First-principles data

Q: What does AM05 give for Ir2Pt7 in P-31m, no. 162?
A: The formation energy from the elements is 0.0 eV atom⁻¹.

Q: What does HSE12+SOC give for CoNiGeSi3 in R3m, no. 160?
A: The volume is 13 Å3/atom.

Task: estimate the vdW-DF-cx result for La4PdIrSn8 in Cm, no. 8 (remark: doubtful: it includes the strain energy of another functional's geometry).
Answer: formation energy from the elements -0.7 eV atom⁻¹

Q: What does r²SCAN give for Sr3Mg2P4 in C2/m, no. 12 (cell parameters taken from Sr3Mg2As4)?
A: The average nearest-neighbour interatomic distance is 2.720 Å and the avg. 1NN shell distance (P site) is 2.577 Å.

Task: estimate the r2SCAN+rVV10 result for TiSnPtSe6 in P312, no. 149 (external pressure of 6 GPa).
Answer: lattice parameter a 6.297 Å, c 5.566 Å, volumetric mass density 7.259 g cm⁻³, average nearest-neighbour interatomic distance 2.535 Å, shortest Ti–neighbor distance in the first coordination shell 2.550 Å and longest Ti bond length in the first coordination shell 2.550 Å

Q: What does rVV10 give for C5H5NTe3 in P-1?
A: The VRH shear modulus G is 6.24 GPa, the VRH Young's modulus is 16.09 GPa and the polycrystalline Poisson's ratio ν (Hill average) is 0.289.

Task: estimate the HSE result for VSn in P213 (on the lattice of VGe).
Answer: polycrystalline Poisson's ratio ν (Hill average) 0.444, vL (polycrystal) 6.229 km s⁻¹, transverse acoustic velocity vT in polycrystalline form 1.974 km s⁻¹ and Debye characteristic temperature from elastic data 277.8 K

Q: What does GGA-PBEsol give for LiCd2InSe4 in I-42m, no. 121?
A: The computed energy band gap is 1.1 eV.

Q: What does GGA-PBEsol give for LuAlH6 in R-3m, no. 166 (external pressure of 4 GPa) (remark: doubtful)?
A: The hole conductivity effective mass (directional harmonic mean) is 0.358 m_0.

Q: What does DFT-LDA give for NaNbO3 in P4mm (+3.6% shear strain between [001] and [110]) (remark: doubtful)?
A: The hole conductivity effective mass (directional harmonic mean) is 1.566 m_0.

Q: What does HLE17 give for Sr2GeO2S2 in C2/m, no. 12 (cell parameters taken from Sr2SnO2S2)?
A: The computed energy band gap is 2.0 eV.

Task: estimate the PET-OMat-S (machine-learned potential) result for Sc2YAlN4 in P4mm (remark: without LO-TO splitting).
Answer: highest Γ-point phonon frequency 743 cm-1

Q: What does r²SCAN give for BaBiCuSe3 in Cmcm, no. 63 (cell parameters taken from BaBiCuTe3)?
A: The computed energy band gap is 0.7 eV.

Task: estimate the HSE result for silver gallium sulfide in P3m1, no. 156 (+1.5% axial strain in the [11-20] direction).
Answer: average lateral strain -0.493 %

Q: What does PBEsol+DMFT give for La2PdZnAs2O2 in P-4m2, no. 115?
A: The computed energy band gap is 0.0 eV.

Task: estimate the PBE0 result for Au2CuAsO4 in P1, no. 1.
Answer: computed Eg (direct) 2.123 eV